Computed values

GGA-PBEsol predicts that Ta<sub>2</sub>WCo<sub>5</sub>Ni<sub>4</sub> (space group Pmm2, no. 25) has a V/N of 12 Å³ per atom. r²SCAN gives La<sub>2</sub>CuIrAs<sub>2</sub>O<sub>2</sub> (space group P-4m2, no. 115) (-3% (001) biaxial strain) an electronic density of states near the Fermi level (within about 0.2 eV) of 0.432 states/eV per atom, an energy relative to the unstrained structure of 15.64 meV per atom and an avg. in-plane stress (+ = tension) of -4.355 GPa. HSE predicts that CrPt<sub>9</sub>Cu<sub>2</sub> (space group P4/mmm, no. 123) has a total magnetic moment per atom of 0.4 μB per atom. LDA gives strontium titanate (space group P4mm, no. 99) (using the BaTiO<sub>3</sub> cell parameters) an electron effective mass m* of 0.59 m0. Measurements on SrTiO3 (phase not stated) find an electron mass of 5.1 m_e (7.5e+19 carriers per cm³, 4.2 K, density-of-states, all ellipsoids, n-type hydrogen-reduced, magnetic susceptibility). r²SCAN+rVV10 gives SnTe3 (space group P4/nmm) (started as P21/m) a bulk elastic modulus of 49 GPa. GGA-PBEsol gives Ta<sub>2</sub>Re (space group I4/mmm, no. 139) a lowest optical-branch frequency at the BZ center (negative for an imaginary mode) of 153.6 1/cm. GGA-PBEsol gives Ba<sub>2</sub>SnO<sub>2</sub>S<sub>2</sub> (space group P2<sub>1</sub>/m, no. 11) a strong-absorption edge at α = 10 × 10⁴ cm⁻¹ of 3.111 eV, a reflectivity at 589 nm of 18.84 %, an index of refraction n for 589 nm light of 2.534, an extinction coefficient at 589 nm of 0.001, an index of refraction n for 193 nm light of 2.116 and an extinction coefficient at 193 nm of 1.506. GGA-PBEsol predicts that ScInS2 (space group P63/mmc) (-1% biaxial strain in the (10-10) plane) has a V/N of 21 Å³ per atom.